Calculated properties

Q: What does optB88-vdW//rev-vdW-DF2 give for the reaction O2* → 2 O* on Ru(0001) precovered with 2.0 tmm per nm² (1.02 nm² cell, tmm: trimethylenemethane) (remark: not checked against measurements; an adsorbed state may be short-lived; it may split as it lands)?
A: The reaction energy for separately adsorbed reactants and products is -3.53 eV.

Q: What does optB88-vdW//rev-vdW-DF2 give for Mo(C6H6)(CO)* dissociation into Mo(CO)* and C6H6* on O-precovered Mo(110) (8.0 O/nm²) (simulation cell of 1.12 nm² in the surface plane) (remark: this method puts whole depositions too far uphill; the layer rearranges into a higher form than its reference, and a lower one may exist)?
A: The reaction energy for separately adsorbed reactants and products is 0.70 eV.